DFT results

| Compound | Symmetry | System | Method | Result |
|---|---|---|---|---|
| cubic AlRu | Pm-3m | Zn randomly substituted for Ru, defect-to-lattice-site ratio 2.8:100, corresponding to 6% of the ruthenium positions | PBEsol | typical dNN(Zn–Zn) 4.68 Å; typical nearest-neighbor distance from Zn to Ru 2.86 Å; typical nearest-neighbor distance from Zn to Al 2.65 Å; typical dNN(Ru–Ru) 2.96 Å; typical nearest-neighbor distance from Ru to Al 2.54 Å; typical dNN(Al–Al) 2.90 Å |
| cubic Al | Fm-3m | Zn randomly substituted for Al, c = 5.8/100 per lattice site | PBEsol | typical dNN(Zn–Zn) 3.61 Å; typical nearest-neighbor distance from Zn to Al 2.81 Å; typical dNN(Al–Al) 2.82 Å |